Calculated properties

At the PBEsol on HSE06 geometries level, the complex formed by aluminum-site magnesium and a vacant nitrogen site in 2H-AlN (charge -1, spin 1/2, about Cs symmetry, nucleus: Al with 3 N at 1.90 to 1.94 Å, 3.12 Å from the atom with the most spin, mean of 2 alike) (remark: the isotropic part lacks core polarization) shows a ²⁷Al Fermi contact coupling A_iso of 91.0 MHz and a ²⁷Al dipolar hyperfine coupling b (A_∥ = a_iso + 2b) of 10.3 MHz. At the r2SCAN on HSE06 geometries level, C on O's site next to C on O's site in α-Al2O3 [R-3c] (charge 0, spin 1, about C1 symmetry, nucleus: Al with 3 O at 1.77 to 1.83 Å and 2 C at 1.94 to 1.98 Å, 1.94 Å from the atom with the most spin) (remark: the isotropic part lacks core polarization) shows a ²⁷Al Fermi contact coupling A_iso of 2.71 MHz and a ²⁷Al dipolar hyperfine coupling b (A_∥ = a_iso + 2b) of 6.91 MHz.